Simulation summary

amorphous InGaZnO4 with 6.9 OH/nm², reaction O-H* + O-AlEt2* → (O)2AlEt* + C2H6 (later ligand exchange; following O-H* + AlEt3 → O-AlEt2* + C2H6; the grafted Al is bonded to one O and one OH of the surface), 1.16 nm² cell / r²SCAN+rVV10 (remark: one patch of a glass that a learned potential made; other bonds change too) / zero-point correction to the reaction energy (to the separated products): -0.01 eV